{"compound": "the reaction chain-C6* → CCCCC* + C* on Si-terminated C54-TiSi2(111)", "system": "chain-C6: a chain of bare carbon atoms", "method": "RPBE//rev-vdW-DF2", "remark": "not checked against measurements; the surface itself rearranges", "reaction energy with each species adsorbed separately [eV]": -0.26}
{"compound": "amorphous HfO2 with 6.7×10¹⁴ OH/cm²", "system": "reaction O-H* + HfCp(NMe2)3 → O-Hf(C5H5)(NMe2)2* + HNMe2 (HfCp(NMe2)3 = (cyclopentadienyl)tris(dimethylamido)hafnium) at a full inhibitor layer of 1,3-dimethylimidazol-2-ylidene (bound by IMe + H* → C5H9N2*; 0.8 per nm²), 1.19 nm² cell", "method": "ωB97M-V//r²SCAN+rVV10", "remark": "not checked against measurements; one patch of a glass that a learned potential made", "E(adsorbed products) − E(separated reactants) [eV]": -2.89, "reaction energy from the separated reactants to the separated products [eV]": -2.03}
{"compound": "cyclo[C(O)CH2CH2CHCHCH2CH2CH]_ads → cyclo[C(O)CH2CHCHCHCH2CH2CH]_ads + H_ads at the copper (111) surface", "method": "optB88-vdW//rev-vdW-DF2", "remark": "not checked against measurements", "reaction energy with each species adsorbed separately [eV]": 0.47}
{"compound": "surface reaction ZnBr(ads) + H(ads) → Zn(ads) + HBr(ads) on W(110)", "method": "optB88-vdW//rev-vdW-DF2", "remark": "this method puts whole depositions too far uphill", "reaction energy with each species adsorbed separately [eV]": 1.98}
{"compound": "amorphous TiO2 with 4.1×10¹⁴ OH/cm²", "system": "reaction O-H* + Hf(NMe2)4 → O-Hf(NMe2)3* + HNMe2 (Hf(NMe2)4 = tetrakis(dimethylamido)hafnium) at a full inhibitor layer of trimethoxy(propyl)silane (bound by Si(nPr)(OMe)3 + H* → SiC5H13O2* + CH4O; 2.0 per nm²), less one molecule per cell,, 1.46 nm² cell", "method": "rev-vdW-DF2//r²SCAN+rVV10", "remark": "not checked against measurements; one patch of a glass that a learned potential made", "E(adsorbed products) − E(separated reactants) [eV]": -2.00, "reaction energy from the separated reactants to the separated products [eV]": -1.55}
{"compound": "the reaction CH3C(N)NCH(CH2)CH2* → CH3C(N)NCH(CH)CH2* + H* on Al/Co-terminated CoAl(110)", "method": "r²SCAN+rVV10//rev-vdW-DF2", "remark": "not checked against measurements; the slab's lower magnetic state isn't used", "reaction energy with each species adsorbed separately [eV]": -0.15}
{"compound": "conversion of adsorbed MoO2Cl2 and adsorbed hydrogen into adsorbed MoO2Cl and adsorbed HCl on Mo(110)", "method": "optB88-vdW//rev-vdW-DF2", "remark": "this method puts whole depositions too far uphill", "reaction energy with each species adsorbed separately [eV]": 2.06}
{"compound": "reaction Ru(C6H6)* → Ru(cyclo[CCHCHCHCHCH])* + H* on Ru(10-11)", "method": "RPBE//rev-vdW-DF2", "remark": "this method puts whole depositions too far uphill", "reaction energy with each species adsorbed separately [eV]": -0.37}